m-hafnium oxide, Ba_Hf–Ta_Hf pair, μ_tot(q = +1) = 0 μB, μ_tot(q = 0) = 1 μB by HSE06 + one-dimensional multiphonon theory (remark: one charge is never the lowest (negative U); the host also self-traps holes; from an extrapolated curve; such values missed their lab check badly, and real capture can be far faster) → direct multiphonon hole capture cross-section at 300 K, charge state 0 3.3e-18 cm², direct multiphonon hole capture cross-section at 150 K, charge state 0 2e-19 cm², direct multiphonon hole capture cross-section at 450 K, charge state 0 1.2e-17 cm², hole trapping coefficient at 300 K via direct multiphonon emission, trap charge state 0 prior to capture 2.2e-11 cm³/s, activation energy of the hole capture cross section near 300 K for charge state 0 0.10 eV
zinc-blende gallium arsenide (space group F4̄3m, No. 216), Sn_Ga–V_As pair, μ_tot(q = +2) = 0 μB, μ_tot(q = +1) = 1 μB by DD-r2SCAN + one-dimensional multiphonon theory with HSE06 coupling (remark: one charge is never the lowest (negative U); the carrier changes its orbital on the way; such values missed their lab check badly, and real capture can be far faster) → direct multiphonon hole capture cross-section at 300 K, charge state +1 2.9e-18 cm²
α-alumina (space group R3̄c, No. 167), C_Al–V_O pair, μ_tot(q = +2) = 1 μB, μ_tot(q = +1) = 0 μB by DD-r2SCAN + one-dimensional multiphonon theory with HSE06 coupling (remark: one charge is never the lowest (negative U); a lower electronic state was found; one vibration describes it poorly; other routes probably dominate; depends on where the coupling is taken; such values missed their lab check badly, and real capture can be far faster) → σ_n (direct multiphonon, 300 K, q = +2) 3.7e-24 cm²
IGZO (InGaZnO₄) (space group P2/m, No. 10), W_In–Oᵢ pair, ordered cation arrangement, at the In site with 6 O nearest neighbours, mean distance 2.19 Å, net magnetization 1 μB in charge state +2 and 0 μB in charge state +1, metastable structure in charge state +1 by r2SCAN + one-dimensional multiphonon theory with HSE06 coupling (remark: one charge is never the lowest (negative U); the carrier changes its orbital on the way; from an extrapolated curve; other routes probably dominate; such values missed their lab check badly, and real capture can be far faster) → direct multiphonon hole capture cross-section at 300 K, charge state +1 4.2e-23 cm²
monoclinic zirconia (space group P2₁/c, No. 14), Ag_Zr defect, μ_tot(q = -1) = 0 μB, μ_tot(q = -2) = 1 μB by r2SCAN + one-dimensional multiphonon theory with HSE06 coupling (remark: such values missed their lab check badly, and real capture can be far faster) → σ_n (direct multiphonon, 300 K, q = -1) 1.5e-23 cm²
4H-silicon carbide, defect pair of a vanadium dopant on a Si site and a Si vacancy, h and k Si sites, moment 0 μB for q = +1 and 1 μB for q = 0, metastable structure for q = +1 by HSE06 + one-dimensional multiphonon theory (remark: the same atoms are lower as another defect; the spin is unsure; may be a broken-symmetry spin state; such values missed their lab check badly, and real capture can be far faster) → direct multiphonon hole capture cross-section at 300 K, charge state 0 1.4e-15 cm², direct multiphonon hole capture cross-section at 150 K, charge state 0 2.1e-15 cm², direct multiphonon hole capture cross-section at 450 K, charge state 0 1.1e-15 cm², hole trapping coefficient at 300 K via direct multiphonon emission, trap charge state 0 prior to capture 1.3e-08 cm³/s, activation energy of the hole capture cross section near 300 K for charge state 0 -0.02 eV
monoclinic gallium oxide, N_O–V_O pair, first O site 4-coordinate by Ga, mean 2.01 Å, second O site 4-coordinate by Ga, mean 2.01 Å, spin-only moments 1 μB (charge +2) and 0 μB (charge +1), charge +2 in a higher-lying local minimum by HISS + one-dimensional multiphonon theory with HSE06 coupling (remark: the host also self-traps holes; from an extrapolated curve; the repulsion is overstated; such values missed their lab check badly, and real capture can be far faster) → direct multiphonon hole capture cross-section at 300 K, charge state +1 1.2e-19 cm²
hexagonal gallium nitride, Fe_Ga–V_N pair, μ_tot(q = +2) = 4 μB, μ_tot(q = +1) = 5 μB by DD-r2SCAN + one-dimensional multiphonon theory with HSE06 coupling (remark: other routes probably dominate; such values missed their lab check badly, and real capture can be far faster) → σ_n (direct multiphonon, 300 K, q = +2) 1.1e-20 cm²
cubic yttrium oxide, V_Y defect, yttrium site having 6 oxygen neighbours, mean distance 2.28 Å, excess of spin-up over spin-down worth 1 μB at charge 0 and 0 μB at charge -1 by DD-r2SCAN + one-dimensional multiphonon theory with HSE06 coupling (remark: one charge is never the lowest (negative U); the host also self-traps holes; from an extrapolated curve; such values missed their lab check badly, and real capture can be far faster) → direct multiphonon hole capture cross-section at 300 K, charge state -1 2.7e-16 cm²
beta-silicon nitride, B_Si–V_N pair, nitrogen site having 3 silicon neighbours, mean distance 1.73 Å, excess of spin-up over spin-down worth 0 μB at charge 0 and 1 μB at charge -1 by HISS + one-dimensional multiphonon theory with HSE06 coupling (remark: one charge is never the lowest (negative U); from an extrapolated curve; such values missed their lab check badly, and real capture can be far faster) → σ_n (direct multiphonon, 300 K, q = 0) 5.3e-16 cm²
diamond cubic silicon, N_Si–Sn_Si pair, μ_tot(q = 0) = 1 μB, μ_tot(q = -1) = 0 μB by HSE06 + one-dimensional multiphonon theory (remark: such values missed their lab check badly, and real capture can be far faster) → σ_n (direct multiphonon, 300 K, q = 0) 6.3e-14 cm², σ_n (direct multiphonon, 150 K, q = 0) 1.2e-13 cm², σ_n (direct multiphonon, 450 K, q = 0) 4.3e-14 cm², C_n (300 K, direct multiphonon capture, defect charge q = 0 before capture) 1.3e-06 cm³/s, E_σ for electron capture near 300 K, initial charge state q = 0 -0.02 eV